Relaxed structures from a DFT study of Be on Si's site at the C core of the basal 90° Shockley partial in SiC (P63mc)

They can include metastable forms and reference structures, such as a clean host or a free molecule. Learned potentials proposed many of the starting structures, and made any amorphous part.

The defect in the dipole's cell (BeC448Si447), relaxed in r2SCAN:
896
Lattice="19.5527 -20.1928 -1.5565 17.7566 20.1928 1.5522 0 0 12.3107" pbc="T T T"
Be 8.867 -2.811 -0.077
C 17.58 -17.964 -0.014
Si 19.371 -17.342 -0.01
C 19.456 -15.449 -0.011
Si 15.939 -14.792 -0.011
Si 21.244 -14.825 -0.012
C 15.97 -12.901 -0.011
C 21.284 -12.922 -0.013
Si 14.205 -12.27 -0.01
Si 19.512 -12.287 -0.012
Si 24.853 -12.314 -0.02
C 14.202 -10.396 -0.011
C 19.52 -10.395 -0.011
C 24.866 -10.402 -0.014
Si 12.426 -9.782 -0.012
Si 17.741 -9.762 -0.01
Si 23.083 -9.757 -0.012
Si 28.433 -9.763 -0.016
C 12.407 -7.906 -0.017
C 17.718 -7.869 -0.01
C 23.075 -7.846 -0.009
C 28.441 -7.834 -0.009
Si 8.879 -7.343 -0.03
Si 14.163 -7.27 -0.012
Si 19.488 -7.24 -0.009
Si 24.857 -7.2 -0.008
Si 30.233 -7.207 -0.017
C 8.879 -5.498 -0.049
C 14.119 -5.389 -0.011
C 19.434 -5.35 -0.008
C 24.828 -5.288 -0.003
C 30.259 -5.29 -0.02
Si 5.406 -4.82 -0.015
Si 10.623 -4.834 -0.008
Si 15.867 -4.742 -0.007
Si 21.2 -4.707 -0.009
Si 32.08 -4.689 -0.011
Si 26.618 -4.62 0.031
C 10.588 -2.995 0.004
C 5.482 -2.936 -0.016
C 15.765 -2.85 -0.003
C 21.085 -2.811 -0.011
C 32.161 -2.784 -0.016
Si 3.79 -2.246 0.011
Si 13.975 -2.248 0.006
Si 19.266 -2.197 -0.006
Si 24.642 -2.117 0.012
Si 30.374 -2.107 -0.028
C 13.807 -0.357 0.027
C 19.06 -0.312 -0.004
C 36.01 -0.304 -0.006
C 26.563 -2.685 0.092
C 4.058 -0.351 0.066
Si 5.938 0.225 0.123
Si 12.043 0.255 0.095
Si 27.171 0.537 0.371
Si 9.426 0.2 1.2
C 8.025 -3.104 1.425
Si 25.081 0.534 1.404
C 8.98 2.09 1.411
C 20.232 -17.981 1.532
C 22.121 -15.468 1.528
C 16.807 -15.43 1.527
Si 23.921 -14.855 1.52
Si 18.585 -14.807 1.527
C 13.326 -12.879 1.529
C 18.623 -12.911 1.527
C 23.955 -12.942 1.521
Si 16.856 -12.278 1.527
Si 22.179 -12.297 1.525
C 11.549 -10.407 1.528
C 16.858 -10.394 1.527
C 22.191 -10.396 1.527
C 27.539 -10.412 1.522
Si 9.771 -9.804 1.526
Si 15.081 -9.77 1.527
Si 20.407 -9.762 1.528
Si 25.76 -9.757 1.525
C 9.761 -7.942 1.515
C 15.058 -7.885 1.525
C 20.39 -7.862 1.53
C 25.761 -7.835 1.53
Si 11.521 -7.312 1.526
Si 16.82 -7.252 1.529
Si 22.166 -7.226 1.53
Si 27.548 -7.19 1.535
C 6.234 -5.484 1.524
C 11.499 -5.45 1.529
C 16.768 -5.366 1.531
C 22.117 -5.332 1.531
C 27.556 -5.27 1.547
Si 8.004 -4.901 1.491
Si 13.229 -4.774 1.531
Si 18.523 -4.725 1.531
Si 23.891 -4.677 1.534
Si 29.383 -4.657 1.533
C 2.882 -2.874 1.542
C 13.152 -2.883 1.541
C 18.41 -2.831 1.533
C 23.775 -2.783 1.536
C 29.454 -2.76 1.534
Si 6.382 -2.393 1.527
Si 11.358 -2.316 1.508
Si 16.607 -2.215 1.54
Si 21.939 -2.176 1.533
Si 33.115 -2.173 1.527
C 1.344 -0.319 1.549
C 21.695 -0.293 1.53
C 33.359 -0.28 1.501
Si 19.898 0.329 1.54
Si 35.161 0.337 1.524
Si 29.926 0.395 1.525
C 3.355 2.19 1.548
C 19.729 2.221 1.541
Si 5.184 2.789 1.542
Si 10.766 2.763 1.516
Si 16.164 2.826 1.546
Si 21.473 2.865 1.54
Si 31.859 2.896 1.544
C 5.252 4.691 1.533
C 10.693 4.661 1.531
C 16.074 4.716 1.542
C 21.399 4.749 1.546
C 31.922 4.782 1.544
Si 7.058 5.302 1.509
Si 12.476 5.32 1.54
Si 17.844 5.358 1.543
Si 28.427 5.46 1.549
C 7.079 7.224 1.526
C 12.446 7.228 1.54
C 17.801 7.252 1.544
C 23.12 7.282 1.548
C 28.427 7.324 1.544
Si 10.657 7.854 1.538
Si 16.017 7.872 1.544
Si 21.343 7.887 1.545
Si 26.651 7.918 1.55
C 10.658 9.771 1.541
C 16.007 9.766 1.545
C 21.328 9.763 1.543
C 26.643 9.777 1.541
Si 14.23 10.403 1.544
Si 19.558 10.396 1.544
Si 24.867 10.384 1.542
C 24.864 12.249 1.538
C 14.25 12.309 1.547
C 19.568 12.285 1.545
Si 16.039 12.93 1.547
Si 21.345 12.896 1.545
C 16.093 14.823 1.55
C 21.383 14.776 1.545
Si 27.661 -2.093 1.608
C 11.159 -0.415 1.573
C 16.4 -0.328 1.558
Si 3.153 0.297 1.564
Si 14.587 0.29 1.586
C 14.394 2.183 1.551
C 30.084 2.289 1.559
C 24.913 2.386 1.552
Si 26.665 2.992 1.603
C 26.667 4.847 1.575
Si 23.15 5.404 1.552
Si 17.889 15.448 1.55
C 18 17.345 1.555
Si 16.254 17.994 1.552
C 6.743 -0.541 1.747
C 28.156 -0.24 1.738
C 8.271 -0.546 2.435
Si 8.788 -2.396 2.884
C 8.877 -5.503 3.039
Si 24.683 -2.121 3.045
C 24.412 -0.238 3.001
C 30.819 -0.249 3.015
Si 22.557 0.359 3.049
Si 7.942 2.713 2.974
C 7.958 4.637 3.025
C 17.576 -17.963 3.066
Si 19.368 -17.341 3.068
C 19.454 -15.448 3.067
Si 15.95 -14.779 3.067
Si 21.242 -14.824 3.065
C 15.977 -12.894 3.068
C 21.283 -12.922 3.064
Si 14.208 -12.272 3.069
Si 19.511 -12.287 3.066
Si 24.855 -12.315 3.058
C 14.205 -10.399 3.068
C 19.519 -10.395 3.067
C 24.867 -10.402 3.064
Si 12.429 -9.789 3.065
Si 17.74 -9.764 3.067
Si 23.084 -9.758 3.066
Si 28.432 -9.763 3.065
C 12.413 -7.919 3.06
C 17.717 -7.871 3.068
C 23.075 -7.847 3.068
C 28.441 -7.834 3.074
Si 8.881 -7.35 3.055
Si 14.167 -7.277 3.064
Si 19.486 -7.241 3.069
Si 24.857 -7.201 3.069
Si 30.233 -7.207 3.076
C 14.127 -5.4 3.064
C 19.432 -5.351 3.07
C 24.831 -5.291 3.069
C 30.261 -5.29 3.084
Si 5.4 -4.824 3.068
Si 10.607 -4.831 3.052
Si 15.868 -4.743 3.07
Si 21.197 -4.709 3.07
Si 32.086 -4.697 3.075
Si 26.621 -4.622 3.076
C 5.476 -2.946 3.078
C 10.566 -2.936 3.057
C 15.766 -2.849 3.076
C 21.079 -2.816 3.07
C 32.181 -2.802 3.079
C 26.571 -2.689 3.079
Si 3.777 -2.255 3.083
Si 13.972 -2.246 3.08
Si 19.263 -2.199 3.073
Si 30.412 -2.111 3.07
C 3.969 -0.354 3.107
C 13.701 -0.361 3.133
C 19.051 -0.314 3.072
C 35.999 -0.302 3.074
Si 5.765 0.226 3.135
Si 0.503 0.32 3.091
Si 17.254 0.313 3.085
Si 32.563 0.362 3.052
C 6.072 2.123 3.062
C 11.67 2.122 3.083
C 17.077 2.206 3.081
C 22.358 2.246 3.081
C 32.711 2.256 3.077
C 27.528 2.377 3.149
Si 2.489 2.828 3.09
Si 13.461 2.786 3.088
Si 18.831 2.845 3.079
Si 24.074 2.929 3.102
Si 34.486 2.872 3.076
Si 29.278 3 3.094
C 13.382 4.683 3.08
C 18.745 4.731 3.081
C 24.033 4.8 3.102
C 29.301 4.853 3.084
Si 9.761 5.279 3.065
Si 15.163 5.338 3.082
Si 20.505 5.374 3.083
Si 25.785 5.445 3.108
Si 31.071 5.439 3.083
C 9.76 7.207 3.075
C 15.124 7.24 3.082
C 20.465 7.262 3.084
C 25.771 7.311 3.093
Si 7.979 7.86 3.069
Si 13.336 7.862 3.082
Si 18.686 7.879 3.083
Si 23.995 7.903 3.087
Si 29.311 7.923 3.084
C 13.332 9.767 3.083
C 18.672 9.764 3.083
C 23.982 9.768 3.082
Si 11.553 10.419 3.082
Si 16.899 10.4 3.083
Si 22.208 10.385 3.083
C 11.567 12.342 3.085
C 16.916 12.297 3.085
C 22.208 12.26 3.083
Si 18.698 12.917 3.085
Si 23.98 12.855 3.078
Si 13.365 12.951 3.085
C 18.749 14.806 3.088
C 13.409 14.851 3.086
Si 20.535 15.424 3.086
Si 15.22 15.467 3.088
C 15.325 17.365 3.089
Si 18.908 17.977 3.094
Si 11.822 0.22 3.178
Si 27.877 0.565 3.444
Si 8.341 0.2 4.273
C 8.055 -3.01 4.505
Si 29.97 0.541 4.473
C 8.801 2.075 4.497
C 20.232 -17.979 4.607
C 22.121 -15.466 4.603
C 16.805 -15.433 4.606
Si 23.921 -14.854 4.595
Si 18.584 -14.809 4.607
C 13.324 -12.887 4.608
C 18.623 -12.912 4.606
C 23.955 -12.942 4.597
Si 16.856 -12.278 4.607
Si 22.179 -12.297 4.602
C 11.551 -10.408 4.606
C 16.858 -10.394 4.607
C 22.191 -10.396 4.605
C 27.538 -10.415 4.6
Si 9.773 -9.81 4.604
Si 15.082 -9.769 4.606
Si 20.408 -9.761 4.606
Si 25.76 -9.757 4.603
C 9.765 -7.951 4.593
C 15.058 -7.885 4.605
C 20.391 -7.86 4.607
C 25.76 -7.833 4.608
Si 11.524 -7.32 4.593
Si 16.82 -7.253 4.607
Si 22.168 -7.224 4.607
Si 27.543 -7.181 4.613
C 6.252 -5.467 4.601
C 11.503 -5.455 4.586
C 16.768 -5.367 4.609
C 22.124 -5.326 4.608
C 27.533 -5.246 4.626
Si 8.017 -4.872 4.562
Si 13.242 -4.794 4.604
Si 18.523 -4.725 4.61
Si 23.902 -4.67 4.607
Si 29.338 -4.605 4.61
C 2.879 -2.868 4.623
C 13.178 -2.913 4.611
C 18.41 -2.832 4.612
C 23.809 -2.768 4.599
C 29.336 -2.631 4.606
Si 11.407 -2.367 4.618
Si 6.371 -2.313 4.603
Si 16.61 -2.216 4.614
Si 21.95 -2.174 4.602
Si 33.126 -2.174 4.609
C 1.356 -0.318 4.639
C 16.409 -0.329 4.62
C 21.697 -0.294 4.579
C 33.36 -0.281 4.607
Si 14.6 0.289 4.634
Si 19.897 0.328 4.6
Si 35.159 0.338 4.617
Si 25.121 0.386 4.6
C 3.369 2.186 4.632
C 14.404 2.183 4.62
C 19.725 2.22 4.616
C 24.96 2.284 4.633
C 30.142 2.392 4.622
Si 10.687 2.685 4.594
Si 5.203 2.776 4.623
Si 16.168 2.827 4.619
Si 21.467 2.865 4.617
Si 31.893 2.938 4.618
C 10.658 4.619 4.609
C 5.258 4.682 4.613
C 16.077 4.715 4.619
C 21.396 4.75 4.622
C 31.942 4.811 4.619
Si 7.064 5.29 4.587
Si 12.456 5.297 4.615
Si 17.845 5.358 4.62
Si 23.144 5.416 4.628
Si 28.428 5.449 4.632
C 7.082 7.218 4.604
C 12.438 7.216 4.618
C 17.802 7.252 4.621
C 23.116 7.289 4.626
C 28.427 7.317 4.625
Si 10.654 7.854 4.614
Si 16.017 7.872 4.62
Si 21.341 7.889 4.624
Si 26.652 7.915 4.628
C 10.658 9.771 4.619
C 16.007 9.766 4.622
C 21.326 9.763 4.623
C 26.644 9.774 4.619
Si 14.23 10.405 4.621
Si 19.557 10.395 4.623
Si 24.867 10.381 4.621
C 24.863 12.247 4.616
C 14.249 12.311 4.623
C 19.567 12.284 4.624
Si 16.039 12.93 4.624
Si 21.342 12.894 4.622
C 16.092 14.824 4.626
C 21.379 14.774 4.625
Si 17.888 15.45 4.627
C 17.999 17.348 4.632
Si 16.25 17.994 4.63
Si 27.38 -2.065 4.674
C 6.596 -0.412 4.674
Si 3.176 0.293 4.662
Si 26.671 2.973 4.676
C 26.665 4.834 4.65
C 11.026 -0.533 4.822
C 26.895 -0.233 4.799
C 9.488 -0.555 5.497
Si 8.966 -2.392 5.971
C 17.58 -17.964 6.142
Si 19.371 -17.342 6.146
C 19.456 -15.449 6.145
Si 15.94 -14.793 6.145
Si 21.244 -14.825 6.143
C 15.97 -12.902 6.145
C 21.284 -12.922 6.142
Si 14.206 -12.27 6.145
Si 19.512 -12.287 6.144
Si 24.854 -12.316 6.136
C 14.204 -10.396 6.145
C 19.52 -10.395 6.144
C 24.866 -10.404 6.141
Si 12.427 -9.785 6.145
Si 17.74 -9.763 6.145
Si 23.084 -9.758 6.143
Si 28.433 -9.764 6.14
C 12.409 -7.911 6.141
C 17.717 -7.87 6.146
C 23.075 -7.847 6.146
C 28.441 -7.834 6.147
Si 8.881 -7.353 6.125
Si 14.167 -7.277 6.146
Si 19.487 -7.24 6.147
Si 24.857 -7.2 6.147
Si 30.233 -7.207 6.139
C 8.886 -5.505 6.1
C 14.126 -5.4 6.148
C 19.434 -5.35 6.148
C 30.259 -5.29 6.135
Si 10.638 -4.885 6.138
Si 5.404 -4.817 6.135
Si 15.871 -4.745 6.149
Si 21.2 -4.707 6.147
Si 32.079 -4.689 6.144
C 10.649 -3.053 6.145
C 5.481 -2.933 6.134
C 21.085 -2.811 6.144
C 32.161 -2.784 6.139
Si 19.265 -2.198 6.149
Si 30.374 -2.107 6.127
C 24.235 -0.262 6.104
C 36.009 -0.303 6.149
C 30.642 -0.216 6.08
Si 22.493 0.35 6.129
Si 32.496 0.372 6.125
C 11.696 2.122 6.136
Si 7.954 2.716 6.082
Si 13.473 2.798 6.149
C 7.962 4.638 6.124
Si 9.762 5.281 6.143
Si 7.979 7.858 6.147
C 24.828 -5.288 6.152
Si 26.618 -4.62 6.187
C 15.772 -2.853 6.155
C 26.563 -2.685 6.247
Si 13.987 -2.252 6.154
Si 3.783 -2.245 6.164
Si 24.642 -2.117 6.168
C 13.79 -0.362 6.176
C 4.05 -0.35 6.219
C 19.061 -0.312 6.15
Si 11.997 0.23 6.206
Si 0.498 0.321 6.166
Si 17.249 0.312 6.161
C 6.102 2.133 6.178
C 17.074 2.205 6.16
C 22.349 2.245 6.152
C 32.699 2.258 6.156
C 27.516 2.354 6.228
Si 2.487 2.831 6.165
Si 18.831 2.842 6.158
Si 24.068 2.934 6.155
Si 29.27 2.948 6.176
Si 34.482 2.869 6.158
C 13.386 4.69 6.154
C 18.745 4.729 6.159
C 24.03 4.802 6.16
C 29.295 4.821 6.17
Si 15.165 5.341 6.156
Si 20.505 5.373 6.161
Si 25.785 5.443 6.182
Si 31.065 5.428 6.161
C 9.761 7.207 6.152
C 15.126 7.241 6.158
C 20.465 7.26 6.162
C 25.771 7.309 6.169
Si 13.337 7.861 6.155
Si 18.686 7.879 6.161
Si 23.995 7.902 6.165
Si 29.311 7.923 6.161
C 13.334 9.765 6.158
C 18.671 9.764 6.162
C 23.983 9.767 6.161
Si 11.555 10.413 6.159
Si 16.899 10.4 6.161
Si 22.211 10.388 6.161
C 11.573 12.33 6.163
C 16.915 12.297 6.163
C 22.214 12.266 6.16
Si 13.368 12.948 6.165
Si 18.697 12.918 6.163
Si 23.989 12.862 6.155
C 13.415 14.847 6.168
C 18.747 14.807 6.166
Si 20.533 15.427 6.165
Si 15.223 15.466 6.167
C 15.332 17.364 6.17
Si 18.907 17.978 6.175
Si 5.924 0.233 6.261
Si 27.171 0.537 6.527
Si 9.41 0.202 7.324
C 8.064 -3.027 7.518
Si 8.024 -4.876 7.618
Si 25.081 0.534 7.559
C 8.978 2.091 7.561
C 20.233 -17.981 7.688
C 22.122 -15.469 7.684
C 16.807 -15.43 7.683
Si 23.922 -14.857 7.677
Si 18.585 -14.807 7.682
C 13.326 -12.879 7.685
C 18.623 -12.911 7.682
C 23.955 -12.944 7.677
Si 16.856 -12.278 7.683
Si 22.179 -12.298 7.681
C 11.548 -10.405 7.685
C 16.858 -10.394 7.683
C 22.191 -10.396 7.682
C 27.54 -10.414 7.678
Si 9.771 -9.803 7.683
Si 15.081 -9.77 7.685
Si 20.407 -9.762 7.684
Si 25.76 -9.758 7.68
C 9.762 -7.939 7.673
C 15.058 -7.885 7.685
C 20.39 -7.862 7.685
C 25.761 -7.835 7.685
Si 11.524 -7.317 7.686
Si 16.82 -7.252 7.686
Si 22.166 -7.227 7.685
Si 27.548 -7.19 7.69
C 6.252 -5.457 7.674
C 11.504 -5.454 7.69
C 16.768 -5.367 7.689
C 22.117 -5.332 7.687
C 27.556 -5.27 7.702
Si 13.236 -4.78 7.686
Si 18.524 -4.725 7.688
Si 23.891 -4.677 7.689
Si 29.383 -4.657 7.688
C 2.883 -2.873 7.697
C 13.164 -2.888 7.694
C 18.41 -2.831 7.69
C 23.775 -2.783 7.691
C 29.454 -2.76 7.689
Si 6.36 -2.372 7.678
Si 11.392 -2.31 7.674
Si 16.608 -2.215 7.696
Si 21.939 -2.176 7.688
Si 33.115 -2.173 7.683
C 11.158 -0.418 7.728
C 1.342 -0.318 7.705
C 16.402 -0.328 7.708
C 21.695 -0.293 7.685
C 33.359 -0.28 7.656
Si 3.15 0.297 7.718
Si 14.591 0.29 7.723
Si 19.898 0.328 7.694
Si 35.161 0.337 7.679
Si 29.926 0.395 7.68
C 3.357 2.19 7.705
C 14.392 2.183 7.699
C 19.729 2.221 7.696
C 30.084 2.289 7.714
C 24.913 2.386 7.708
Si 5.186 2.789 7.695
Si 10.76 2.759 7.662
Si 16.163 2.826 7.698
Si 21.473 2.865 7.695
Si 31.859 2.896 7.7
C 5.253 4.689 7.691
C 10.694 4.658 7.685
C 16.073 4.715 7.696
C 21.399 4.749 7.701
C 26.667 4.847 7.73
C 31.922 4.782 7.699
Si 7.061 5.294 7.665
Si 12.476 5.318 7.692
Si 17.844 5.357 7.697
Si 23.15 5.404 7.708
Si 28.428 5.46 7.705
C 7.081 7.218 7.685
C 12.446 7.227 7.696
C 17.8 7.251 7.699
C 23.12 7.282 7.705
C 28.427 7.325 7.7
Si 10.657 7.852 7.693
Si 16.016 7.872 7.698
Si 21.344 7.887 7.701
Si 26.651 7.917 7.706
C 10.658 9.77 7.697
C 16.007 9.765 7.7
C 21.328 9.764 7.7
C 26.643 9.776 7.698
Si 14.23 10.403 7.699
Si 19.558 10.396 7.7
Si 24.867 10.383 7.698
C 24.864 12.249 7.694
C 14.25 12.308 7.703
C 19.569 12.286 7.701
Si 16.039 12.93 7.703
Si 21.345 12.897 7.699
C 16.092 14.823 7.705
C 21.384 14.777 7.7
Si 17.888 15.449 7.706
C 17.999 17.345 7.712
Si 16.253 17.994 7.708
Si 27.661 -2.093 7.763
Si 26.665 2.992 7.758
C 6.722 -0.531 7.886
C 28.156 -0.24 7.894
C 8.24 -0.529 8.555
Si 8.784 -2.378 9.082
Si 7.952 2.688 9.115
C 17.575 -17.963 9.221
Si 19.367 -17.341 9.224
C 19.453 -15.448 9.222
Si 15.95 -14.779 9.223
Si 21.242 -14.824 9.221
C 15.976 -12.894 9.223
C 21.282 -12.922 9.219
Si 14.207 -12.272 9.225
Si 19.51 -12.287 9.221
Si 24.856 -12.317 9.213
C 14.204 -10.398 9.224
C 19.519 -10.395 9.223
C 24.868 -10.404 9.219
Si 12.429 -9.786 9.224
Si 17.74 -9.764 9.223
Si 23.084 -9.759 9.221
Si 28.433 -9.763 9.22
C 12.412 -7.915 9.222
C 17.717 -7.871 9.224
C 23.076 -7.847 9.223
C 28.441 -7.834 9.229
Si 8.879 -7.331 9.207
Si 14.166 -7.272 9.224
Si 19.487 -7.241 9.224
Si 24.858 -7.202 9.224
Si 30.233 -7.207 9.231
C 8.874 -5.471 9.183
C 14.123 -5.39 9.227
C 19.432 -5.351 9.226
C 24.831 -5.291 9.225
C 30.261 -5.29 9.24
Si 5.407 -4.816 9.226
Si 10.609 -4.818 9.209
Si 15.868 -4.74 9.228
Si 21.198 -4.709 9.226
Si 32.086 -4.697 9.23
Si 26.621 -4.622 9.231
C 5.489 -2.939 9.232
C 10.562 -2.911 9.204
C 15.763 -2.847 9.235
C 21.079 -2.816 9.226
C 32.181 -2.802 9.235
C 26.571 -2.689 9.234
Si 3.781 -2.256 9.238
Si 13.971 -2.241 9.239
Si 19.263 -2.199 9.229
Si 24.683 -2.121 9.2
Si 30.412 -2.111 9.226
C 19.05 -0.314 9.227
C 36 -0.302 9.23
C 24.412 -0.238 9.156
C 30.819 -0.248 9.171
Si 0.503 0.32 9.248
Si 17.255 0.314 9.237
Si 22.557 0.359 9.204
Si 32.563 0.362 9.208
C 6.078 2.117 9.22
C 11.678 2.123 9.235
C 17.076 2.207 9.235
C 22.357 2.246 9.237
C 32.711 2.257 9.232
Si 2.49 2.827 9.247
Si 13.472 2.79 9.241
Si 18.831 2.845 9.233
Si 34.486 2.872 9.232
Si 29.278 3.001 9.249
C 7.967 4.617 9.19
C 13.384 4.685 9.234
C 18.745 4.731 9.236
C 29.301 4.853 9.239
Si 9.767 5.274 9.22
Si 15.165 5.339 9.236
Si 20.505 5.374 9.238
Si 31.071 5.439 9.238
C 9.761 7.202 9.231
C 15.125 7.241 9.237
C 20.465 7.262 9.239
C 25.771 7.311 9.249
Si 7.98 7.858 9.226
Si 13.336 7.862 9.236
Si 18.686 7.879 9.238
Si 23.995 7.904 9.243
Si 29.31 7.923 9.24
C 13.332 9.767 9.238
C 18.672 9.765 9.238
C 23.983 9.77 9.238
Si 11.553 10.418 9.237
Si 16.899 10.4 9.238
Si 22.211 10.391 9.238
C 11.567 12.342 9.241
C 16.917 12.297 9.241
C 22.215 12.269 9.238
Si 18.698 12.918 9.241
Si 23.988 12.869 9.232
Si 13.365 12.951 9.24
C 18.75 14.807 9.243
C 13.409 14.851 9.241
Si 20.536 15.425 9.242
Si 15.219 15.467 9.243
C 15.325 17.366 9.245
Si 18.907 17.977 9.25
C 3.964 -0.356 9.264
C 13.726 -0.354 9.278
Si 5.749 0.224 9.288
Si 11.887 0.229 9.277
C 27.528 2.377 9.305
Si 24.074 2.929 9.257
C 24.033 4.8 9.257
Si 25.785 5.445 9.264
Si 27.877 0.565 9.599
Si 8.281 0.163 10.322
Si 29.97 0.541 10.629
C 9.762 -7.939 10.744
C 11.491 -5.435 10.747
Si 8.022 -4.832 10.72
C 8.068 -2.975 10.668
C 21.696 -0.293 10.735
C 8.827 2.05 10.686
Si 7.066 5.283 10.745
C 20.232 -17.979 10.761
C 22.121 -15.466 10.757
C 16.805 -15.432 10.761
Si 23.92 -14.854 10.751
Si 18.584 -14.808 10.762
C 13.323 -12.886 10.763
C 18.622 -12.911 10.761
C 23.954 -12.943 10.751
Si 16.856 -12.278 10.763
Si 22.178 -12.297 10.757
C 11.548 -10.405 10.761
C 16.858 -10.393 10.763
C 22.191 -10.396 10.76
C 27.539 -10.414 10.755
Si 9.772 -9.802 10.757
Si 15.081 -9.768 10.762
Si 20.408 -9.761 10.761
Si 25.76 -9.757 10.758
C 15.058 -7.883 10.762
C 20.392 -7.86 10.763
C 25.76 -7.833 10.763
Si 11.519 -7.305 10.752
Si 16.82 -7.251 10.763
Si 22.169 -7.224 10.762
Si 27.543 -7.181 10.769
C 6.259 -5.457 10.757
C 16.767 -5.366 10.765
C 22.124 -5.326 10.764
C 27.533 -5.246 10.781
Si 13.226 -4.773 10.763
Si 18.523 -4.725 10.765
Si 23.902 -4.67 10.762
Si 29.338 -4.605 10.765
C 2.885 -2.868 10.778
C 13.138 -2.873 10.768
C 18.409 -2.832 10.768
C 23.809 -2.767 10.754
C 29.336 -2.631 10.761
Si 11.333 -2.369 10.803
Si 6.399 -2.324 10.78
Si 16.609 -2.214 10.772
Si 21.95 -2.173 10.758
Si 33.126 -2.174 10.765
Si 27.38 -2.065 10.829
C 6.596 -0.416 10.834
C 1.357 -0.319 10.796
C 16.413 -0.327 10.776
C 33.36 -0.281 10.762
Si 3.177 0.292 10.823
Si 14.611 0.295 10.79
Si 19.896 0.328 10.756
Si 35.159 0.338 10.772
Si 25.121 0.386 10.755
C 3.371 2.184 10.788
C 14.408 2.187 10.776
C 19.724 2.221 10.771
C 24.96 2.284 10.788
C 30.142 2.392 10.777
Si 10.72 2.695 10.758
Si 5.207 2.773 10.783
Si 16.173 2.829 10.774
Si 21.466 2.865 10.773
Si 31.892 2.939 10.773
Si 26.671 2.974 10.832
C 10.666 4.618 10.766
C 5.26 4.679 10.769
C 16.078 4.717 10.774
C 21.396 4.75 10.777
C 26.665 4.834 10.806
C 31.941 4.811 10.775
Si 12.464 5.301 10.772
Si 17.847 5.359 10.775
Si 23.143 5.417 10.784
Si 28.427 5.45 10.788
C 7.083 7.213 10.759
C 12.439 7.217 10.773
C 17.802 7.253 10.776
C 23.116 7.29 10.781
C 28.427 7.318 10.781
Si 10.655 7.853 10.77
Si 16.018 7.873 10.775
Si 21.341 7.891 10.779
Si 26.652 7.917 10.784
C 10.658 9.77 10.774
C 16.007 9.767 10.776
C 21.327 9.767 10.777
C 26.643 9.777 10.775
Si 14.231 10.406 10.776
Si 19.558 10.397 10.778
Si 24.868 10.388 10.776
C 14.249 12.312 10.779
C 19.569 12.286 10.779
C 24.866 12.257 10.771
Si 16.039 12.931 10.779
Si 21.346 12.898 10.778
C 16.092 14.825 10.781
C 21.385 14.778 10.779
Si 17.889 15.45 10.783
C 18 17.349 10.788
Si 16.251 17.994 10.785
C 11.061 -0.409 10.948
C 26.895 -0.233 10.955
C 9.701 -0.223 11.404
C 30.642 -0.216 12.235
C 24.235 -0.262 12.259
Si 0.498 0.321 12.322
Si 17.248 0.313 12.32
Si 22.492 0.35 12.285
Si 32.496 0.372 12.28
C 6.105 2.128 12.337
C 11.717 2.136 12.303
C 17.074 2.206 12.317
C 22.349 2.245 12.307
C 32.699 2.258 12.311
Si 7.952 2.708 12.259
Si 2.486 2.831 12.321
Si 13.488 2.808 12.311
Si 18.831 2.842 12.314
Si 24.068 2.934 12.311
Si 29.27 2.949 12.332
Si 34.482 2.869 12.313
C 7.965 4.633 12.28
C 13.393 4.696 12.311
C 18.745 4.73 12.315
C 24.03 4.802 12.315
C 29.295 4.822 12.325
Si 9.765 5.28 12.301
Si 15.17 5.345 12.312
Si 20.505 5.373 12.316
Si 25.784 5.444 12.337
Si 31.064 5.428 12.316
C 9.761 7.206 12.307
C 15.128 7.244 12.314
C 20.465 7.261 12.317
C 25.77 7.31 12.325
Si 7.979 7.859 12.301
Si 13.338 7.862 12.312
Si 18.686 7.879 12.316
Si 23.995 7.904 12.32
Si 29.31 7.925 12.317
C 13.334 9.765 12.314
C 18.672 9.765 12.316
C 23.983 9.769 12.315
Si 11.556 10.414 12.314
Si 16.899 10.4 12.316
Si 22.212 10.391 12.316
C 11.573 12.331 12.318
C 16.916 12.298 12.318
C 22.217 12.271 12.316
Si 13.368 12.948 12.32
Si 18.698 12.918 12.318
Si 23.993 12.872 12.312
C 13.415 14.847 12.323
C 18.749 14.808 12.32
Si 20.537 15.427 12.321
Si 15.223 15.466 12.322
C 15.332 17.364 12.325
Si 18.91 17.977 12.331
C 27.517 2.354 12.383
